| compound | symmetry | case | functional | remark | result | observed |
|---|---|---|---|---|---|---|
| BaEr2CoO5 | Immm, #71 | - | PBEsol | - | E_form -2.71 eV/atom | - |
| BaPtGe2 | R-3m, #166 | - | optB88-vdW | - | computed bandgap energy 0.00 eV | - |
| Ba4Pt2AuZn | P-6m2, #187 | +1.6% biaxial strain in the (11-20) plane | HSE06 | - | average volume per atom 40.7 Å3/atom | - |
| PdAg2Te | Cmcm, #63 | - | MACE-MPA-0 (machine-learned potential) | - | E_form -0.10 eV/atom | - |
| Y3TaCo8 | R3m, #160 | - | PBEsol | - | average volume per atom 13.9 Å3/atom | - |
| C10H5Cl2NO2 | P-1, #2 | at 3 GPa | HSE06+D3 | - | maximum distance from H to its first-shell neighbors 1.082 angstrom; volume strain εV -15.07 % | - |
| LaMn2SiN | Cmcm, #63 | - | HSE06 | - | largest single-site spin moment (m_max) 3.913 μB | - |
| indium(III) antimonide | Cmcm, #63 | +2% biaxial strain in the (100) plane | r2SCAN | - | lattice parameter a 6.027 angstrom; unit-cell edge length b 6.289 angstrom; length of lattice vector c 18.79 angstrom; theoretical density 6.618 g cm⁻³; average nearest-neighbour interatomic distance 2.971 angstrom; d_min(In–first shell) 3.014 angstrom | unstrained InSb (zinc blende, F-43m): density = 5.789 g/cm³ |
| PaRu2In | Fm-3m | +1.6% biaxial strain in the (001) plane, other dimensions held | rVV10 | doubtful: the average over energy may be far from the value at the Fermi level itself, and can even change the other way | mean density of states in a window of roughly ±0.2 eV centred on EF 1.042 states/eV per atom; avg. Fermi velocity vF 1.307 10⁵ m/s | - |
| SiC | P3m1 | +1% biaxial strain in the (11-20) plane | LDA | - | hole effective mass mh* harmonically averaged over directions 0.647 m₀ | unstrained SiC (6H, P63mc): hole mass = 1 m_e (single overall value) |
| Cr3Sn | Pm-3n | - | r2SCAN | - | polycrystalline longitudinal sound velocity 6.349 km/s; speed of sound (shear waves, polycrystal) 3.319 km/s; Debye temperature ΘD from the average sound velocity 465.3 K | - |
| NbMnPd6 | P4/mmm, #123 | at 10 GPa | HSE06 | - | mean density of states in a window of roughly ±0.2 eV centred on EF 0.196 states/eV per atom; spin polarization near the Fermi level 14.07 %; arithmetic mean of the Voigt and Reuss shear moduli 102.2 GPa; Hill Young's modulus EH 266.6 GPa; single-crystal elastic constant C11 330.4 GPa; single-crystal elastic constant C12 175.1 GPa | - |
| Zr3TiC2Sn2 | P3m1, #156 | - | r2SCAN+SOC | doubtful: it includes the strain energy of another functional's geometry | E_form -0.87 eV/atom | - |
| ZrAu3 | Pmmn, #59 | +3% biaxial strain in the (010) plane | M06-SX | - | computed bandgap energy 0.00 eV | - |
| Ru2As3P | Pm, #6 | +2.4% biaxial strain in the (001) plane | HSE06 | - | average volume per atom 16.5 Å3/atom | - |
| WMoSe4 | Cmm2 | - | HSE06 | doubtful: it includes the strain energy of another functional's geometry | E_form -0.68 eV/atom | - |
| Au3Mg4 | I4/mmm, #139 | +3.6% biaxial strain in the (110) plane | PBEsol | - | average volume per atom 19.2 Å3/atom | - |
| HfVO4 | I-4m2, #119 | - | SevenNet-0 (machine-learned potential) | without LO-TO splitting | top zone-centre optical mode 574 cm⁻¹ | - |
| NiCoAl4 | P3m1, #156 | - | r2SCAN | - | spin polarization near the Fermi level -15.85 %; largest single-site spin moment (m_max) 1.031 μB | - |
| LaLu5Ru4Ni2 | I4/mmm, #139 | - | r2SCAN+rVV10 | - | average volume per atom 18.3 Å3/atom | - |
| LaCoO3 | R-3c | +1% biaxial strain in the (0001) plane | r2SCAN | - | lattice parameter a 5.483 angstrom; length of lattice vector c 12.86 angstrom; theoretical density 7.316 g cm⁻³; average nearest-neighbour interatomic distance 2.034 angstrom; d_min(Co–first shell) 1.939 angstrom; maximum distance from Co to its first-shell neighbors 1.939 angstrom | unstrained LaCoO3 (R-3c): density = 7280 kg/m³ (298 K, from lattice constants); unstrained LaCoO3 (perovskite, R-3c): a = 3.824 Å |
| HfTaV2Ge2 | P4mm, #99 | - | LDA | - | E_form -0.55 eV/atom | - |
| MgY2Se4 | I-4, #82 | on the lattice of MgIn2Se4 | PBEsol | - | single-crystal elastic constant C11 41.66 GPa; single-crystal elastic constant C12 42.44 GPa; single-crystal elastic constant C13 40.68 GPa; single-crystal elastic constant C33 37.49 GPa; single-crystal elastic constant C44 9.46 GPa | - |
| KHfTe2 | R3m, #160 | - | LDA | - | average volume per atom 28.6 Å3/atom | - |